Simulation summary

- decomposition of adsorbed CH2CCCH to adsorbed CH2CC and adsorbed CH on the Rh(211) surface: r2SCAN+rVV10//rev-vdW-DF2 (remark: not checked against measurements; the slab's lower magnetic state isn't used) ΔE_r (each adsorbed species calculated separately) -0.68 eV
- the reaction MoCpCl2* → MoCl2* + (Cp)* on Mo(110): RPBE//rev-vdW-DF2 (remark: this method puts whole depositions too far uphill) ΔE_r (each adsorbed species calculated separately) -0.43 eV
- amorphous SiO2 with 4.1 OH per nm², reaction O-H* + (O)2ZrCl2* → (O)3ZrCl* + HCl (later ligand exchange; following O-H* + ZrCl4 → O-ZrCl3* + HCl and then O-H* + O-ZrCl3* → (O)2ZrCl2* + HCl; the grafted Zr is bonded to two O and one OH of the surface), 1.45 nm² cell: HSE06-D3(BJ)//r2SCAN+rVV10 (remark: not checked against measurements; one patch of a glass that a learned potential made) ΔE_rxn (separated products) 1.29 eV, reaction energy with products still adsorbed 0.73 eV, desorption energy E_des (gaseous product) 0.56 eV
- reaction Al(iPr-amd)(C2H5)* → Al(C2H5)* + iPr-amd* on Al-terminated θ-CuAl2(001), iPr-amd: N,N'-diisopropylacetamidinate: r2SCAN+rVV10//rev-vdW-DF2 (remark: this method puts whole depositions too far uphill) ΔE_r (each adsorbed species calculated separately) 0.04 eV
- decomposition of adsorbed Al(CH3)3Cl to adsorbed Al(CH3)2Cl and adsorbed CH3 on the Ru(0001) surface: r2SCAN+rVV10//rev-vdW-DF2 (remark: this method puts whole depositions too far uphill; a bond is so stretched that an adsorbate may be little more than its pieces) ΔE_r (each adsorbed species calculated separately) 0.04 eV
- amorphous Si3N4 with 4.3 NH2 and 4.3 NH per nm², reaction [C2H3O2]* + Ru(tmm)(CO)3 → [C2H3O2]Ru(tmm)(CO)2* + CO (Ru(tmm)(CO)3 = tricarbonyl(trimethylenemethane)ruthenium) at a full inhibitor layer of acetic acid (bound by AcOH + NH2* → C2H3O2* + NH3; 4.3 per nm²), less one molecule per cell,, 1.16 nm² cell: ωB97M-V//r2SCAN+rVV10 (remark: not checked against measurements; its edge-sharing tetrahedra may be unusually reactive; one patch of a glass that a learned potential made; the slab has a lower form) reaction energy before product desorption, relative to the separated reactants 0.33 eV, ΔE, separated reactants → separated products 0.64 eV
- the reaction CCN* → CN* + C* on Si-terminated CoSi2(111): rev-vdW-DF2 (remark: not checked against measurements; the surface itself rearranges) ΔE_r (each adsorbed species calculated separately) 0.77 eV
- elementary step CH3N(C)CH2CH2N(C)CH2* → CH3N(C)CH2CH2NC* + CH2* on CoAl(110) with mixed Al/Co termination: optB88-vdW//rev-vdW-DF2 (remark: not checked against measurements) ΔE_r (each adsorbed species calculated separately) -0.47 eV
- reaction CH3CH* → CH2CH* + H* on Si-terminated ZrSi2(021) (axes c < a < b): RPBE//rev-vdW-DF2 (remark: not checked against measurements) ΔE_r (each adsorbed species calculated separately) -0.23 eV
- surface dissociation step NH3* + * → NH2* + H* on Al/Ni-terminated NiAl(110): RPBE//rev-vdW-DF2 (remark: not checked against measurements) ΔE_r (each adsorbed species calculated separately) 0.32 eV
- clean TiN(100), reaction Ru(EtCp)(dmpd) → C14H19Ru* + H* (by C-H scission, on the surface's metal atoms; Ru(EtCp)(dmpd) = (2,4-dimethylpentadienyl)(ethylcyclopentadienyl)ruthenium), 1.16 nm² of surface per supercell: RPBE//r2SCAN+rVV10 (remark: not checked against measurements) reaction energy before product desorption, relative to the separated reactants 1.63 eV
- the reaction CH3C(CH)CH* → CH3CCH* + CH* on W(110): optB88-vdW//rev-vdW-DF2 (remark: not checked against measurements) ΔE_r (each adsorbed species calculated separately) -1.49 eV
- a-HfO2 with an OH site density of 6.7 sites/nm², reaction [C4H10N]* + HfCl4 → Cl* + [C4H10N]HfCl3 at a full inhibitor layer of butylamine (bound by BuNH2 + OH* → C4H10N* + H2O; 4.2 per nm²), less one molecule per cell,, 1.19 nm² of surface per supercell: HSE06-D3(BJ)//r2SCAN+rVV10 (remark: not checked against measurements; in the adsorbed product the ligand only bridges to the surface; one patch of a glass that a learned potential made) reaction energy before product desorption, relative to the separated reactants -1.54 eV
- hydroxylated monoclinic ZrO2(-111), with 4.5 bridging OH per nm², reaction O-H* + (O)2Zr(NMe2)2* → (O)3Zr(NMe2)* + HNMe2 (later ligand exchange; following O-H* + Zr(NMe2)4 → O-Zr(NMe2)3* + HNMe2 and then O-H* + O-Zr(NMe2)3* → (O)2Zr(NMe2)2* + HNMe2; the grafted Zr is bonded to four O of the surface), 1.33 nm² cell: RPBE//r2SCAN+rVV10 (remark: not checked against measurements; may be largely strain; the initial surface has a lower form) ΔE_rxn (separated products) 0.57 eV, reaction energy with products still adsorbed -0.34 eV
- Ir–CF3C(O)CC(CF3)O bond cleavage in adsorbed Ir(CF3C(O)CC(CF3)O) on Ir(211), with both fragments staying adsorbed: RPBE//rev-vdW-DF2 (remark: this method puts whole depositions too far uphill) ΔE_r (each adsorbed species calculated separately) -0.23 eV
- surface dissociation step CH3CH(CH3)NH* + * → CH3CH(CH3)N* + H* on Ni/Si-terminated NiSi(111): r2SCAN+rVV10//rev-vdW-DF2 (remark: not checked against measurements) ΔE_r (each adsorbed species calculated separately) -0.37 eV
- a-Al2O3 with an OH site density of 7.2 sites/nm², reaction O-H* + Mo(NtBu)2(NMe2)2 → O-Mo(NtBu)2(NMe2)* + HNMe2 (Mo(NtBu)2(NMe2)2 = bis(tert-butylimido)bis(dimethylamido)molybdenum) at a full inhibitor layer of acetylacetone (enol) (bound by Hacac + OH* → C5H7O2* + H2O; 3.6 per nm²), 1.11 nm² of surface per supercell: r2SCAN+rVV10 (remark: not checked against measurements; a surface atom is drawn up, over an unknown barrier; one patch of a glass that a learned potential made; the slab has a lower form) reaction energy before product desorption, relative to the separated reactants 0.14 eV, ΔE, separated reactants → separated products -0.17 eV
- surface reaction Al(N(CH3)2)_ads → Al_ads + N(CH3)2_ads on Al/Rh-terminated RhAl(110): RPBE//rev-vdW-DF2 (remark: this method puts whole depositions too far uphill) ΔE_r (each adsorbed species calculated separately) 1.44 eV
- Si(001)-2×1 surface with a single subsurface Ge atom beneath the reactive site, otherwise clean, reaction SiH3* → SiH2* + H* (decomposition of an adsorbed fragment; the group's H moves to a surface Si atom that is three or more bonds from its site, and its Si atom bonds to a surface Si atom that is bonded to its site) at the two atoms of one dimer (Si-SiH3 and Si-H), slab model with a 2.36 nm² lateral cell: HSE06-D3(BJ)//r2SCAN+rVV10 (remark: not checked against measurements; a bare dimer is flat rather than buckled in some state; its electronic state is in doubt) reaction energy to the product, at the best site found -0.89 eV
- Cu2O(100) with bridging OH at an areal density of 5.6/nm², standing in for copper's native oxide, reaction O-H* + SiMe2(NMe2)2 → O-SiMe2(NMe2)* + HNMe2 (SiMe2(NMe2)2 = bis(dimethylamino)dimethylsilane), 1.43 nm² of surface per supercell: r2SCAN+rVV10 (remark: not checked against measurements) reaction energy before product desorption, relative to the separated reactants -1.63 eV, ΔE, separated reactants → separated products -1.19 eV, desorption energy E_des of the gas-phase product 0.44 eV
- the reaction TiCpCl3* + Al(CH3)3* → Al(CH3)3Cl* + TiCpCl2* on Al-terminated γ-TiAl(110): r2SCAN+rVV10//rev-vdW-DF2 (remark: this method puts whole depositions too far uphill; the energy of spin polarization is rev-vdW-DF2's; the slab's lower magnetic state isn't used) ΔE_r (each adsorbed species calculated separately) -0.60 eV